Task: estimate the MACE-MPA-0 (machine-learned potential) result for CsCuO in Cmcm.
Answer: formation energy -1.1 eV per atom

Q: What does MACE-MPA-0 (machine-learned potential) give for hexagonal La₂ScAlO₆ in P6̄m2, #187?
A: The formation energy is -3.4 eV per atom.

Task: estimate the r2SCAN result for trigonal TiSi₃C₄ in P3m1, #156 (remark: doubtful: it includes the strain energy of another functional's geometry).
Answer: formation energy -0.3 eV per atom

Task: estimate the MACE-MPA-0 (machine-learned potential) result for rhombohedral KBiO₂ in R3̄m, #166.
Answer: formation energy -1.5 eV per atom

Q: What does RPBE give for tetragonal PbAl₂TiO₆ in I4̄2m, #121?
A: The formation energy is -2.2 eV per atom.

Task: estimate the PBE result for orthorhombic TiPdSi₂ in Pmn2₁, #31 (remark: doubtful: it includes the strain energy of another functional's geometry).
Answer: formation energy -0.5 eV per atom

Task: estimate the PBE result for tetragonal HfNiSi₂ in P4/mmm, #123.
Answer: formation energy -0.4 eV per atom

Q: What does r2SCAN+D3(BJ) give for rhombohedral InGaSeTe in R3m, #160 (remark: doubtful: it includes the strain energy of another functional's geometry)?
A: The formation energy is -0.5 eV per atom.

Task: estimate the PBEsol result for orthorhombic Cs₂SnAs₂ in Ibam, #72.
Answer: formation energy -0.5 eV per atom

Q: What does PBEsol give for orthorhombic MoPtNiAl₃ in Amm2, #38?
A: The formation energy is -0.6 eV per atom.

Q: What does r2SCAN give for tetragonal Sr₂CoAg in P4/mmm, #123 (remark: doubtful: it includes the strain energy of another functional's geometry)?
A: The formation energy is 0.2 eV per atom.

Q: What does PBEsol give for monoclinic Ge₂Sb₂SeTe₄ in Cm, #8?
A: The formation energy is -0.1 eV per atom.

Q: What does r2SCAN give for a sheet of MoSSe (remark: doubtful: it includes the strain energy of another functional's geometry)?
A: The formation energy is -0.9 eV per atom.

Task: estimate the rSCAN result for tetragonal Ga₂S₂Te in I4/mmm, #139 (remark: doubtful: it includes the strain energy of another functional's geometry).
Answer: formation energy 0.0 eV per atom

Task: estimate the rev-vdW-DF2 result for monoclinic ordered GeS₀.₂₅Se₁.₇₅ in Pm, #6.
Answer: formation energy -0.1 eV per atom

Q: What does r2SCAN give for monoclinic YSc₄InN₆ in C2, #5?
A: The formation energy is -1.7 eV per atom.

Task: estimate the SevenNet-l3i5 (machine-learned potential) result for trigonal Gd₂CF₂ in P3̄m1, #164.
Answer: formation energy -2.4 eV per atom

Task: estimate the PBE+U result for orthorhombic NaLiMn₄O₈ in Pmmn, #59.
Answer: formation energy -2.0 eV per atom

Q: What does vdW-DF-cx give for trigonal Sn₂Ta₂TiSe₁₀ in P3m1, #156?
A: The formation energy is -0.7 eV per atom.

Q: What does r2SCAN give for cubic PbNbO₃ in Pm3̄m, #221?
A: The formation energy is -2.2 eV per atom.

Task: estimate the LDA result for orthorhombic YPb₂NbO₆ in Amm2, #38 (remark: doubtful: it includes the strain energy of another functional's geometry).
Answer: formation energy -2.6 eV per atom

Q: What does r2SCAN give for SnGeO4 in P-421m?
A: The formation energy is -1.8 eV per atom.

Task: estimate the LDA result for a sheet of HfZrS₃Se.
Answer: formation energy -1.6 eV per atom

Q: What does PET-OMAD-S (machine-learned potential) give for hexagonal NbAs in P6̄m2, #187?
A: The formation energy is -0.7 eV per atom.

Task: estimate the MACE-MPA-0 (machine-learned potential) result for tetragonal Fe₃Co₂Cu₇ in P4̄m2, #115.
Answer: formation energy 0.1 eV per atom

Q: What does LDA give for PtO8ICl in R3 (remark: doubtful: it includes the strain energy of another functional's geometry)?
A: The formation energy is -0.1 eV per atom.

Task: estimate the BLYP result for trigonal Mg₂ZnO₃ in P3m1, #156 (ordered P3m1 structure with 17% unlike-atom pairs) (remark: doubtful: it includes the strain energy of another functional's geometry).
Answer: formation energy -2.4 eV per atom

Task: estimate the PBE+U result for tetragonal KLaMnO₄ in P4/nmm, #129.
Answer: formation energy -2.6 eV per atom

Q: What does revPBE give for trigonal HfO₂ in P3₁21, #152?
A: The formation energy is -3.2 eV per atom.
Measurements on HfO2 (monoclinic, P21/c) find a formation enthalpy of -1144.7 kJ/mol (298 K).

Task: estimate the PBE result for hexagonal Ta₂Tc₃Fe in P6₃/mmc, #194.
Answer: formation energy -0.2 eV per atom

Q: What does SevenNet-0 (machine-learned potential) give for tetragonal ordered Sn₀.₅Ge₂.₅Pb₂ in I4̄m2, #119?
A: The formation energy is 0.2 eV per atom.

Task: estimate the PBE+D3(BJ) result for rhombohedral ordered In₁.₅Ga₀.₅O₃ in R3, #146.
Answer: formation energy -1.7 eV per atom